With HSE06, we obtain for Mn5Ge (P-3m1) a lowest optical-branch frequency at the BZ center (negative for an imaginary mode) of 61.47 cm^-1.
With PBEsol, we obtain for RbLiSO4 (F-43m) a GH of 14.63 GPa, a Young's modulus E in the Hill approximation of 39.44 GPa, a single-crystal elastic constant C11 of 51.79 GPa, a single-crystal elastic constant C12 of 38.94 GPa and a single-crystal elastic constant C44 of 25.15 GPa.
Calculations on MgSc3Ir2 (P4/mmm) with PET-MAD-S 1.6 (machine-learned potential) yield a GH of 31.82 GPa, a Young's modulus E in the Hill approximation of 83.29 GPa, a single-crystal elastic constant C11 of 135.4 GPa, a single-crystal elastic constant C12 of 56.22 GPa, a single-crystal elastic constant C13 of 65.92 GPa and a single-crystal elastic constant C33 of 65.98 GPa.
With PET-OMAD-S (machine-learned potential), we obtain for cubic La5AgS8 (F-43m) a volume of 28.8 A^3/atom.
With r2SCAN, we obtain for orthorhombic Zr2PdSi2 (Immm) a formation enthalpy of -0.98 eV atom⁻¹.
Calculations on tetragonal LuCo2Ge2 (I4/mmm) (-1.5% [001] uniaxial strain) with HSE06 yield a calculated energy gap of 0.00 eV.
Calculations on orthorhombic IrPtGeSi (Pmc2_1) with rMS-RPBEl yield an electronic density of states near the Fermi level (within about 0.2 eV) of 0.142 states/eV per atom.
Calculations on hexagonal diplatinum silicide (P-62m) with MS2 (remark: doubtful: it includes the strain energy of another functional's geometry) yield a formation enthalpy of -0.55 eV atom⁻¹. In the lab, Pt2Si (I4/mmm) shows a formation enthalpy of -213 kJ/mol (298 K).
With PBEsol, we obtain for tetragonal Ta2RhNiCu2Al2 (P-4m2) an electrical resistivity at 300 K of 54.1 μΩ cm.
With PBEsol, we obtain for orthorhombic YCoAl2 (Cmcm) (+1.5% [100] uniaxial strain) a lowest optical-branch frequency at the BZ center (negative for an imaginary mode) of 119.1 cm^-1.
With r2SCAN, we obtain for cubic W3Ta (Pm-3n) an electron-phonon coupling strength λ of 0.631 and an electron mean free path (EMFP) at 300 K of 3.723 nm.
With OFR2, we obtain for orthorhombic SrAgSn (Imm2) an electronic density of states near the Fermi level (within about 0.2 eV) of 0.360 states/eV per atom.
With HSE06, we obtain for tetragonal Cd2GeSiSb4 (I-4) (at p = 3 GPa) a calculated energy gap of 0.80 eV.
With r²SCAN+SOC, we obtain for cubic MgYAuGa (F-43m) (remark: doubtful) an electronic density of states near the Fermi level (within about 0.2 eV) of 0.317 states/eV per atom and an average Fermi velocity of 8.667 10⁵ m/s.
With PBEsol, we obtain for tetragonal Zr4N3 (I4/mmm) a bulk modulus of 221 GPa.
With PBEsol0, we obtain for orthorhombic MgCd3STe3 (Amm2) (at the lattice parameters of MgZn3STe3) a calculated energy gap of 2.38 eV.
With LDA, we obtain for cubic RuCuAl6 (Fm-3m) a polycrystalline longitudinal sound velocity of 5.960 km s⁻¹, a shear sound speed (polycrystalline) of 2.415 km s⁻¹ and a Debye temperature (elastic) of 338.8 K.
With optB88-vdW, we obtain for tetragonal BeCd4Se5 (I-4) (remark: doubtful: it includes the strain energy of another functional's geometry) a formation enthalpy of -0.64 eV atom⁻¹.
Calculations on RbTlS5 (Cm) with LDA (remark: doubtful) yield an average electron effective mass of 0.57 m0.
Calculations on orthorhombic Pd3Ag (Cmmm) with r2SCAN yield an electronic density of states near the Fermi level (within about 0.4 eV) of 1.022 states/eV per atom.
With optB88-vdW, we obtain for rhombohedral Zr2PdAl3 (R-3m) (-1.5% [1-100] uniaxial strain) a volume of 17.5 A^3/atom.
Calculations on tetragonal ZrTiAg2Si4 (P4mm) with PBEsol yield a lowest optical-branch frequency at the BZ center (negative for an imaginary mode) of 62.36 cm^-1, a 300 K lattice-scattering resistivity in the basal plane of 33.57 μΩ cm, an e-ph resistivity at 300 K (I ∥ c) of 42.95 μΩ cm, an electron-phonon coupling strength λ of 0.383 and an electron mean free path (EMFP) at 300 K of 5.570 nm.
With r2SCAN, we obtain for tetragonal ordered Sn0.125Si0.875 (P-4m2) ((001) in-plane biaxial strain of -1%) a volume of 21.4 A^3/atom.
Calculations on trigonal Cu2Al7 (P-31m) with PBEsol (remark: doubtful) yield a 300 K lattice-scattering resistivity in the basal plane of 5.682 μΩ cm and an electron-phonon coupling strength λ of 0.422.